Relaxed structures from a DFT study of a free-standing (112) film of 8 cation layers cut from tetragonal (P42/nmc) Hf0.5Zr0.5O2; indexed on a 3.6 × 3.6 × 5.2 Å cell, Hf and Zr in alternate planes, 1×2 cell, bare

They can include metastable forms, forms that only their symmetry keeps from distorting, and reference structures, such as a clean host or a free molecule. Many lattices were held, and may come from another functional. Learned potentials proposed many of the starting structures, and made any amorphous part.

A film (16 Hf, 64 O and 16 Zr atoms), relaxed in r2SCAN+rVV10:
96
Lattice="5.0625 0 0 0 14.4869 0 0 0 28.3" pbc="T T F"
O 2.185 9.035 6.981
O 1.799 2.462 7.232
O 4.457 12.033 7.17
O 1.956 13.44 7.635
Hf 3.1 10.723 7.75
O 3.973 5.68 7.78
Zr 2.741 0.812 7.867
O 4.11 2.504 8.089
O 1.554 5.865 8.119
Zr 2.859 7.55 8.076
O 4.334 9.194 8.116
Hf 2.711 4.032 8.153
Zr 0.387 12.84 8.723
O 4.453 0.148 8.889
O 1.564 10.915 9.12
Zr 0.126 5.658 9.503
O 1.827 0.99 9.636
O 4.073 11.328 9.626
O 1.313 3.783 9.659
Hf 0.062 2.068 9.755
O 1.7 8.08 9.753
O 4.149 7.384 9.856
Hf 0.167 9.452 9.89
O 3.82 4.122 9.991
O 1.382 13.06 10.71
Zr 2.655 11.497 11.129
O 3.944 1.603 11.289
O 1.252 5.878 11.309
O 3.759 9.402 11.344
Hf 2.745 7.591 11.535
Hf 2.331 0.295 11.567
Zr 2.39 4.109 11.608
O 1.133 10.15 11.638
O 3.706 13.284 11.632
O 1.299 2.299 11.805
O 3.686 5.863 11.972
O 1.317 7.837 13.011
O 3.554 11.284 13.048
O 0.942 0.042 13.061
O 3.621 3.511 13.127
Zr 4.926 1.973 13.313
Hf 0.133 6.132 13.326
Zr 4.968 9.809 13.266
O 3.865 7.971 13.444
Hf 4.609 13.094 13.442
O 1.253 4.425 13.465
O 3.478 0.462 13.599
O 0.942 11.655 13.798
O 3.818 5.661 14.807
O 1.198 2.066 14.922
Hf 2.64 4.014 14.977
Zr 2.457 7.979 14.975
O 1.028 9.471 15.082
O 1.165 6.446 15.2
O 3.565 9.922 15.247
O 3.626 12.91 15.253
O 3.747 2.329 15.362
Hf 2.141 11.425 15.446
Zr 2.47 0.482 15.487
O 1.167 13.395 15.746
O 3.825 7.69 16.424
O 1.273 4.17 16.532
Zr 4.992 6.068 16.803
Hf 0.036 2.476 16.929
O 3.842 4.313 16.922
Hf 4.742 9.523 16.904
O 3.922 0.344 17.023
O 0.894 11.167 17.033
Zr 4.768 12.934 17.178
O 1.512 1.147 17.282
O 1.155 8.073 17.351
O 3.426 11.367 17.427
Zr 2.499 4.309 18.475
O 3.607 2.37 18.572
O 3.578 6.228 18.596
O 1.027 5.842 18.725
O 3.855 9.046 18.724
O 1.219 13.348 18.689
O 0.856 3.15 18.805
Hf 2.666 0.596 18.916
Hf 2.195 7.727 19.093
O 3.76 13.3 19.13
Zr 2.404 11.547 19.499
O 1.395 9.758 19.568
O 1.235 0.982 20.304
O 3.364 4.261 20.276
Zr 4.828 2.706 20.405
Hf 4.746 5.894 20.371
Hf 0.192 13.774 20.437
Zr 4.705 9.201 20.517
O 3.847 0.845 20.741
O 0.932 7.508 20.66
O 3.895 11.023 20.706
O 3.522 7.569 20.863
O 1.424 12.378 21.06
O 0.523 4.331 21.319

A film (16 Hf, 64 O and 16 Zr atoms), relaxed in r2SCAN+rVV10:
96
Lattice="5.0625 0 0 0 14.4869 0 0 0 28" pbc="T T F"
O 3.138 12.944 6.987
O 3.992 4.86 7.326
O 1.123 1.995 7.433
O 1.056 9.539 7.376
O 3.542 1.998 7.61
O 3.478 9.681 7.609
Zr 2.308 0.191 7.742
Hf 2.415 3.707 7.827
Zr 2.254 7.909 7.795
Hf 2.277 11.345 7.84
O 1.534 5.903 7.875
O 0.898 13.042 7.898
O 4.104 7.465 8.585
Zr 4.843 5.564 8.982
Hf 4.886 2.021 9.101
Hf 4.834 9.487 9.106
O 3.668 0.034 9.217
O 1.037 3.739 9.395
O 3.564 3.797 9.539
O 3.628 11.427 9.455
O 1.224 0.546 9.597
O 1.501 8.214 9.57
O 1.113 11.031 9.583
Zr 5.031 13.01 9.645
O 1.074 5.902 10.929
O 4.018 8.968 10.937
O 4.2 1.623 11.047
O 3.612 6.048 11.045
O 1.334 13.029 11.134
Zr 2.319 4.217 11.207
Hf 2.531 0.424 11.294
Hf 2.35 7.669 11.388
Zr 2.511 11.337 11.382
O 3.809 13.263 11.47
O 1.681 2.356 11.723
O 1.616 9.577 11.891
O 4.087 3.916 12.373
O 4.285 11.133 12.483
Hf 4.871 5.834 12.73
Zr 4.973 2.14 12.914
O 1.219 0.254 12.97
Zr 4.933 9.316 12.998
O 1.111 7.443 13.08
Hf 0.015 13.047 13.122
O 1.531 4.666 13.16
O 3.632 7.656 13.163
O 3.763 0.48 13.302
O 1.692 11.801 13.267
O 1.184 2.312 14.638
O 4.136 5.367 14.603
O 1.111 9.571 14.703
Zr 2.354 0.618 14.807
O 3.707 2.524 14.843
O 3.654 9.837 14.837
O 3.958 12.713 14.797
Hf 2.414 4.185 14.93
Zr 2.401 7.932 14.935
Hf 2.362 11.446 15.165
O 1.321 13.34 15.204
O 1.692 6.161 15.492
O 4.215 7.68 15.996
O 3.662 0.383 16.417
O 1.034 4.042 16.444
Hf 4.92 2.39 16.53
Zr 4.911 5.832 16.507
Hf 4.926 9.63 16.497
O 1.115 0.791 16.718
O 0.992 11.293 16.665
Zr 4.92 13.134 16.738
O 3.608 4.165 16.844
O 1.658 8.502 16.947
O 3.571 11.487 17.052
Hf 2.443 0.664 18.253
O 1.171 6.029 18.298
O 3.711 6.247 18.348
O 3.973 2.057 18.414
O 1.384 2.605 18.425
O 4.218 9.101 18.357
O 1.29 13.276 18.351
Zr 2.419 4.331 18.613
Hf 2.454 7.891 18.744
O 3.849 13.608 18.738
Zr 2.62 11.748 19.137
O 1.767 9.867 19.35
Hf 4.984 6.004 19.95
O 1.53 0.764 20.032
O 3.81 4.213 20.042
Zr 0.079 2.447 20.074
Zr 4.991 9.373 20.154
O 4.325 11.32 20.198
Hf 0.258 13.69 20.219
O 1.171 7.61 20.292
O 1.163 4.386 20.358
O 3.788 7.741 20.507
O 1.731 12.464 20.759
O 4.384 0.87 21.013
